Rh_W in 2H-WS₂ was studied in r2SCAN+rVV10 with HSE06 band edges (remark: less sure for a partly filled d or f shell), where its (1+/0) level relative to the valence band maximum equals 0.19 eV, its donor ionization energy (1+/0) equals 1.39 eV, its acceptor ionization energy (0/1-) equals 0.79 eV and its (0/1-) level's depth below the conduction band minimum equals 0.79 eV.
The etch step (*N)3SiF + HF(g) + H2O(g) → (*N)2SiF2 + *NH + H2O(g) (HF breaking the Si-N back bond, with H2O as the proton's relay) on amorphous Si3N4 with 4.3 NH2 and 4.3 NH per nm² (site with one Si atom initially bonded to one F (1.59 Å) and three N (1.73, 1.76, 1.78 Å), 1.16 nm² surface cell) was studied in RPBE//r2SCAN+rVV10 (remark: not checked against measurements; one patch of a glass that a learned potential made; one site of one small amorphous model; the surface is metastable, as it has a lower form), where its initial-state coadsorption energy E_coads for both molecules (negative values indicate binding) equals -0.84 eV and its E_rxn at the best site found, isolated reactants to isolated products equals -1.57 eV.
Within PBEsol on HSE06 geometries, the model's 2 Si atoms bonded to two N, one H and one O in the amorphous Si2N2O in a stack of Si₂N₂O-on-silicon system with (001) substrate orientation (remark: atoms' shifts narrowly missed their lab check; one small model of the interface; the frozen core made Si's shifts 12% too large in test molecules; includes this model's interface dipole) is found to have a site-averaged Si 2p XPS binding energy shift from the mean peak position inside the Si (initial-state approximation) of 0.64 eV, a lowest initial-state contribution to the Si 2p chemical shift from the mean peak position inside the silicon of 0.64 eV and a Si 2p ΔBE_max (initial state, vs. Si-interior mean) of 0.65 eV.
Within r2SCAN ΔSCF on r2SCAN+rVV10 geometries, a surface Ir atom (bonded to 9 Ir, and to F of the adsorbate; level with the adsorbate-free surface's top heavy atom; one of 2 alike) beside the adsorbed product of the step WF5* → WF4* + F* (earlier: WF6 dissociates at its bond to F) on bare Ir(111) (coverage 0.98 per nm²) (remark: its lab check passed, but had no case like this; the product may have lower forms) is found to have an Ir 4f7/2 BE (vs. EF, one-point calibration to experiment) of 60.92 eV, an Ir 4f7/2 chemical shift referenced to the substrate's own Ir 4f7/2 line of 0.11 eV, an initial-state term of ΔEB(Ir 4f7/2) relative to the substrate line of 0.11 eV and a final-state component of the Ir 4f7/2 CLS (referenced to the substrate line) of 0.00 eV.
Si_C in cubic diamond (C) (charge state 0, defect concentration 1×10²⁰ cm⁻³, T = 300 K, within the RTA) was studied in HSE06 (partly with r2SCAN force constants) + T-matrix and Boltzmann transport (remark: the same calculation in r2SCAN missed its lab check), where its vibrational frequency below which modes carry 50% of the phonon heat flux equals 6.3 THz and its MFP at the 50% point of the phonon thermal conductivity accumulation function equals 1600 nm.
Within r2SCAN with a full core hole, an O atom (neighbours Ga at 1.83 Å (which has 4 O), Zn at 1.86 Å (3 O), Ga at 1.92 Å (3 O); 2.27 Å from the defect) at an O vacancy (charge 0; the missing O was bonded to 1 In, 1 Ga and 1 Zn; nearest metals Ga at 1.5 Å, In at 1.9 Å, Zn at 2.2 Å, Ga at 3.3 Å and Ga at 3.4 Å) in amorphous InGaZnO4 of low density (4.75 g/cm³) (remark: such values missed their lab check; a learned potential made the glass) is found to have an O K-edge XAS onset shift vs. the same atom in the defect-free structure of 0.09 eV and an E_centroid(with defect) − E_centroid(without defect) for the same atom's O K-edge absorption of 0.17 eV.
A Zn atom (bonded to 4 O at 1.96 to 2.02 Å) in amorphous oxide of Ga and Zn in the atomic ratio 1:5 (quenched sample no. 2, free of defects) was studied in HSE06 on r2SCAN geometries (remark: such values missed their lab check; a learned potential made the glass), where its nuclear quadrupole coupling constant C_Q of ⁶⁷Zn equals -14.6 MHz.
Within DLPNO-CCSD(T)/CBS//B3LYP-D4 plus ωB97M-V/SMD solvation with no outer waters, the formation of [MoO₂(C₂H₃O₃)(OH)(H₂O)] and H₂O from [MoO₂(OH)₂(H₂O)] and C₂H₄O₃ in aqueous solution (ligand, in any protonation state: glycolate) (remark: not checked against measurements, and ωB97M-V/SMD's mean absolute error on binding constants is 8.1 log units) is found to have a common logarithm of the reaction equilibrium constant at 25 °C of 3.3.
Within optB88-vdW//rev-vdW-DF2, NbF₅* + SiH₃* -> NbF₄* + SiH₃F* on Si-terminated NbSi₂ (101̄2) (remark: the same calculation in rev-vdW-DF2 missed its lab check; the saddle is only one stage's, and another may be higher; a lower path, on which other bonds change too, may exist; DFT didn't follow the whole path) is found to have a barrier height from the separately adsorbed reactants of 0.84 eV.
Within optB88-vdW on rev-vdW-DF2 geometries, an ordered monolayer of the phosphonic acid C11H25O3P (R-PO(OH)2 → RPO3H* + H*, R = undecyl, H* on a surface anion) on adsorbate-free monoclinic ZrO₂(1̄11) surface (remark: this kind of calculation missed its lab check; at one density or more, a proton has passed between the heads, so the equation gives their average form; at one density or more, protons moved, so the layer isn't quite the equation's product) is found to have a more stable of the coverages 2.25 and 4.51 by energy per molecule of 2.25 molecules/nm².
the reaction NH3* → NH2* + H* on Ru(0001) precovered with 1.3 dmpd per nm² (1.59 nm² cell, dmpd: 2,4-dimethylpentadienyl) was studied in harmonic transition-state theory on r2SCAN+rVV10//rev-vdW-DF2 (remark: the same calculation in rev-vdW-DF2 missed its lab check on clean surfaces' barriers; any barrier to entering the layer is left out), where its log10 of the reactive sticking coefficient at 300 °C, neglecting site blocking by the layer equals -2.8.
adsorbed CC(O)O on Cu(111) was studied in optB88-vdW//rev-vdW-DF2 (remark: the same calculation in rev-vdW-DF2 missed its lab check), where its energy of formation from CH₄(g), H₂O(g) and H₂(g) equals 5.18 eV.